Computed values

Task: estimate the HSE06 on r2SCAN geometries result for an O atom (bonded to 2 Ga and 1 Zn; 2.91 Å from the defect) at an O vacancy holding one H (charge +1; as H on metal; the missing O was bonded to 1 Ga and 3 Zn; nearest metals Zn at 2.0 Å, Zn at 2.0 Å, Ga at 2.1 Å, Zn at 2.1 Å and Ga at 3.2 Å) in amorphous Ga-Zn oxide (Ga:Zn = 1:1) (remark: such values missed their lab check; a learned potential made the glass).
Answer: ¹⁷O quadrupolar coupling constant C_Q 5.23 MHz

Q: What does r2SCAN give for an O atom (bonded to 2 In and 1 Zn; 3.63 Å from the defect) at interstitial H (charge -1; as a hydroxyl; nearest metals Zn at 2.5 Å, Zn at 2.7 Å, In at 2.7 Å, In at 3.0 Å and In at 3.0 Å) in amorphous In-Zn-O with In:Zn = 2:1 (remark: such values missed their lab check; a learned potential made the glass; the structure isn't a minimum in HSE06; it may ionize in a larger cell; metals trap two of the electrons, and in HSE06 such forms are almost never as stable as charge +1; includes a lasting rearrangement of the glass)?
A: The ¹⁷O quadrupolar coupling constant C_Q is 4.86 MHz and the η (EFG) is 0.76.

Q: What does LAK on r2SCAN geometries give for an O atom (bonded to 2 In and 1 Zn; 3.84 Å from the defect) at an O vacancy holding one H (charge -1; as H on metal; the missing O was bonded to 2 In and 1 Zn; nearest metals In at 1.8 Å, In at 1.9 Å, Zn at 2.2 Å, Ga at 2.8 Å and Ga at 3.0 Å) in amorphous InGaZnO4 (remark: such values missed their lab check; a learned potential made the glass; the structure isn't a minimum in HSE06; it may ionize in a larger cell; metals trap two of the electrons, and in HSE06 such forms are almost never as stable as charge +1)?
A: The ¹⁷O quadrupolar coupling constant C_Q is 4.41 MHz.

Q: What does HSE06 on r2SCAN geometries give for an O atom (bonded to 1 Ga and 3 Zn at 1.87 to 2.05 Å) in amorphous multicomponent oxide with In, Ga and Zn cations in a mole ratio of 1:3:6 (quenched, defect-free, sample ID 8) (remark: such values missed their lab check; a learned potential made the glass)?
A: The ¹⁷O quadrupolar coupling constant C_Q is 2.49 MHz.

Task: estimate the HSE06 on r2SCAN geometries result for an O atom (bonded to 3 Ga at 1.84 to 1.87 Å) in amorphous Ga-Zn oxide (Ga:Zn = 5:1) (defect-free, quenched sample 5) (remark: such values missed their lab check; a learned potential made the glass).
Answer: ¹⁷O quadrupolar coupling constant C_Q 5.15 MHz

Task: estimate the HSE06 on r2SCAN geometries result for an O atom (neighbours In at 2.09 Å (which has 5 O), In at 2.18 Å (5 O), In at 2.25 Å (5 O), In at 2.35 Å (5 O); 2.8 Å from the defect) at interstitial H (charge -1; as H on metal; nearest metals In at 1.9 Å, In at 2.2 Å, Ga at 2.9 Å, Zn at 2.9 Å and In at 3.1 Å) in amorphous multicomponent oxide with In, Ga and Zn cations in a mole ratio of 10:1:1 (remark: such values missed their lab check; a learned potential made the glass; usually not the lowest form at this charge).
Answer: ¹⁷O quadrupolar coupling constant C_Q 2.31 MHz and η (EFG) 0.78

Task: estimate the r2SCAN result for an O atom (bonded to 1 In and 2 Ga at 1.82 to 2.09 Å) in amorphous In-Ga-O with In:Ga = 1:5 (quenched, defect-free, sample ID 6) (remark: such values missed their lab check; a learned potential made the glass).
Answer: ¹⁷O quadrupolar coupling constant C_Q 5.99 MHz and η (EFG) 0.38

Task: estimate the r2SCAN result for an O atom (bonded to 2 In and 1 Ga; 2.83 Å from the defect) at an O vacancy holding one H (charge -1; as H on metal; the missing O was bonded to 2 In and 2 Ga; nearest metals In at 1.6 Å, In at 2.0 Å, Ga at 2.2 Å, Ga at 3.0 Å and Ga at 3.3 Å) in amorphous In-Ga-O with In:Ga = 2:1 (remark: such values missed their lab check; a learned potential made the glass; it may ionize in a larger cell; metals trap two of the electrons, and in HSE06 such forms are almost never as stable as charge +1; includes a lasting rearrangement of the glass).
Answer: ¹⁷O quadrupolar coupling constant C_Q 4.56 MHz and η (EFG) 0.18

Q: What does HSE06 on r2SCAN geometries give for an O atom (bonded to 1 In, 1 Ga and 1 Zn; 3.54 Å from the defect) at interstitial H (charge -1; as a hydroxyl; nearest metals Zn at 2.4 Å, Ga at 2.6 Å, In at 2.7 Å, In at 2.8 Å and Ga at 3.0 Å) in amorphous multicomponent oxide with In, Ga and Zn cations in a mole ratio of 2:3:1 (remark: such values missed their lab check; a learned potential made the glass; it may ionize in a larger cell; metals trap two of the electrons, and in HSE06 such forms are almost never as stable as charge +1)?
A: The ¹⁷O quadrupolar coupling constant C_Q is 3.91 MHz.

Task: estimate the LAK on r2SCAN geometries result for an O atom (bonded to 2 In, 1 Ga and 1 Zn; 2.52 Å from the defect) at an O vacancy with one H 3.6 Å away (charge -1; as H on metal; the missing O was bonded to 2 In, 1 Ga and 1 Zn; the metals nearest to the vacant site are Zn at 1.8 Å, In at 1.8 Å, Zn at 2.5 Å, In at 2.7 Å and In at 3.5 Å) in amorphous multicomponent oxide with In, Ga and Zn cations in a mole ratio of 4:1:1 (remark: such values missed their lab check; a learned potential made the glass; it may ionize in a larger cell; metals trap two of the electrons, and in HSE06 such forms are almost never as stable as charge +1; the sign means little, as η is near 1).
Answer: ¹⁷O quadrupolar coupling constant C_Q 2.69 MHz

Q: What does HSE06 on r2SCAN geometries give for an O atom (bonded to 4 Zn; 3.13 Å from the defect) at interstitial H (charge -1; as a hydroxyl; nearest metals Zn at 2.4 Å, Zn at 2.6 Å, Zn at 2.6 Å, Zn at 2.6 Å and Zn at 2.7 Å) in amorphous Ga-Zn-O with Ga:Zn = 1:2 (remark: such values missed their lab check; a learned potential made the glass; metals trap two of the electrons, and in HSE06 such forms are almost never as stable as charge +1; includes a lasting rearrangement of the glass)?
A: The ¹⁷O quadrupolar coupling constant C_Q is 1.63 MHz.

Task: estimate the HSE06 on r2SCAN geometries result for an O atom (bonded to 2 In and 2 Zn at 2.05 to 2.17 Å) in amorphous multicomponent oxide with In, Ga and Zn cations in a mole ratio of 3:1:1 (quenched, defect-free, sample ID 7) (remark: such values missed their lab check; a learned potential made the glass).
Answer: ¹⁷O quadrupolar coupling constant C_Q 2.35 MHz

Task: estimate the LAK on r2SCAN geometries result for an O atom (bonded to 2 In and 1 Zn; 2.61 Å from the defect) at an O vacancy with one H 2.7 Å away (charge -1; as H on metal; the missing O was bonded to 1 In, 1 Ga and 1 Zn; the metals nearest to the vacant site are Ga at 1.6 Å, Zn at 1.7 Å, In at 2.3 Å, Zn at 3.2 Å and Zn at 3.7 Å) in amorphous multicomponent oxide with In, Ga and Zn cations in a mole ratio of 5:1:6 (remark: such values missed their lab check; a learned potential made the glass; it may ionize in a larger cell; metals trap two of the electrons, and in HSE06 such forms are almost never as stable as charge +1).
Answer: ¹⁷O quadrupolar coupling constant C_Q 1.76 MHz

Q: What does HSE06 on r2SCAN geometries give for an O atom (bonded to 2 Ga and 1 Zn; 3.23 Å from the defect) at an O vacancy (charge 0; the missing O was bonded to 2 Ga and 1 Zn; nearest metals Zn at 1.5 Å, Ga at 1.6 Å, Ga at 1.8 Å, Ga at 3.1 Å and Ga at 3.3 Å) in amorphous Ga-Zn oxide (Ga:Zn = 2:1) (remark: such values missed their lab check; a learned potential made the glass)?
A: The ¹⁷O quadrupolar coupling constant C_Q is 5.26 MHz.

Task: estimate the HSE06 on r2SCAN geometries result for an O atom (bonded to 1 Ga and 3 Zn; 2.84 Å from the defect) at an O vacancy (charge +2; the missing O was bonded to 2 In and 2 Zn; nearest metals In at 2.1 Å, Zn at 2.4 Å, In at 2.5 Å, Zn at 2.7 Å and Zn at 2.9 Å) in amorphous multicomponent oxide with In, Ga and Zn cations in a mole ratio of 5:1:3 (remark: such values missed their lab check; a learned potential made the glass; includes a lasting rearrangement of the glass).
Answer: ¹⁷O quadrupolar coupling constant C_Q -1.35 MHz

Task: estimate the LAK on r2SCAN geometries result for an O atom (bonded to 3 In; 3.57 Å from the defect) at an O vacancy holding two H (charge 0; as two H on metals; the missing O was bonded to 4 In; nearest metals In at 2.1 Å, In at 2.2 Å, In at 2.4 Å, In at 2.9 Å and In at 3.9 Å) in amorphous In2O3 (remark: such values missed their lab check; a learned potential made the glass).
Answer: ¹⁷O quadrupolar coupling constant C_Q 5.21 MHz

Q: What does r2SCAN give for an O atom (bonded to 3 In and 1 Zn at 2.09 to 2.39 Å) in amorphous multicomponent oxide with In, Ga and Zn cations in a mole ratio of 3:2:1 (quenched, defect-free, sample ID 6) (remark: such values missed their lab check; a learned potential made the glass; the sign means little, as η is near 1)?
A: The ¹⁷O quadrupolar coupling constant C_Q is -2.53 MHz and the η (EFG) is 0.96.

Q: What does LAK on r2SCAN geometries give for an O atom (bonded to 1 In, 1 Ga and 2 Zn; 2.99 Å from the defect) at an O vacancy (charge 0; the missing O was bonded to 1 In and 3 Zn; nearest metals In at 1.4 Å, Zn at 1.9 Å, Zn at 2.0 Å, Zn at 2.2 Å and Zn at 3.2 Å) in amorphous multicomponent oxide with In, Ga and Zn cations in a mole ratio of 2:1:3 (remark: such values missed their lab check; a learned potential made the glass)?
A: The ¹⁷O quadrupolar coupling constant C_Q is -1.84 MHz.

Q: What does HSE06 on r2SCAN geometries give for an O atom (bonded to 1 In and 3 Ga; to 2 In and 2 Ga without the defect; 3.95 Å from the defect) at an O vacancy (charge +2; the missing O was bonded to 2 In and 1 Ga; nearest metals In at 1.6 Å, Ga at 2.6 Å, In at 2.6 Å, Ga at 3.1 Å and Ga at 3.6 Å) in amorphous In-Ga-O with In:Ga = 1:2 (remark: such values missed their lab check; a learned potential made the glass; includes a lasting rearrangement of the glass; the sign means little, as η is near 1)?
A: The ¹⁷O quadrupolar coupling constant C_Q is 2.57 MHz.

Q: What does r2SCAN give for an O atom (bonded to 4 Zn; 3.22 Å from the defect) at an O vacancy holding one H (charge -1; as H on metal; the missing O was bonded to 4 Zn; nearest metals Zn at 1.7 Å, Zn at 1.7 Å, Zn at 1.9 Å, Zn at 2.3 Å and Zn at 3.2 Å) in amorphous In-Zn-O with In:Zn = 1:2 (remark: such values missed their lab check; a learned potential made the glass; it may ionize in a larger cell; metals trap two of the electrons, and in HSE06 such forms are almost never as stable as charge +1; the sign means little, as η is near 1)?
A: The ¹⁷O quadrupolar coupling constant C_Q is 1.15 MHz and the η (EFG) is 0.96.

Task: estimate the r2SCAN result for an O atom (bonded to 2 In and 2 Zn; 3.36 Å from the defect) at interstitial H (charge +1; as a hydroxyl; nearest metals Zn at 2.4 Å, Zn at 2.5 Å, Zn at 2.7 Å, Zn at 2.8 Å and Ga at 3.1 Å) in amorphous multicomponent oxide with In, Ga and Zn cations in a mole ratio of 3:1:2 (remark: such values missed their lab check; a learned potential made the glass; the sign means little, as η is near 1).
Answer: ¹⁷O quadrupolar coupling constant C_Q 2.13 MHz and η (EFG) 0.97

Task: estimate the LAK on r2SCAN geometries result for an O atom (bonded to 2 In and 2 Zn; 3.00 Å from the defect) at interstitial H (charge -1; as H on metal; nearest metals Zn at 1.7 Å, In at 2.0 Å, Zn at 2.8 Å, In at 3.3 Å and Zn at 3.4 Å) in amorphous multicomponent oxide with In, Ga and Zn cations in a mole ratio of 1:1:4 (remark: such values missed their lab check; a learned potential made the glass; usually not the lowest form at this charge).
Answer: ¹⁷O quadrupolar coupling constant C_Q 3.01 MHz

Q: What does r2SCAN give for an O atom (bonded to 1 In and 2 Ga; to 2 In and 2 Ga without the defect; 2.61 Å from the defect) at an O vacancy (charge 0; the missing O was bonded to 3 Ga; nearest metals Ga at 2.2 Å, Ga at 2.3 Å, Ga at 2.3 Å, Zn at 2.8 Å and Ga at 3.1 Å) in amorphous In-Ga-Zn oxide (In:Ga:Zn = 1:4:1) (remark: such values missed their lab check; a learned potential made the glass; includes a lasting rearrangement of the glass)?
A: The ¹⁷O quadrupolar coupling constant C_Q is 3.70 MHz and the η (EFG) is 0.40.

Task: estimate the r2SCAN result for an O atom (bonded to 1 In and 3 Ga at 1.91 to 2.45 Å) in amorphous In-Ga-O with In:Ga = 1:1 (quenched, defect-free, sample ID 7) (remark: such values missed their lab check; a learned potential made the glass).
Answer: ¹⁷O quadrupolar coupling constant C_Q -3.46 MHz and η (EFG) 0.88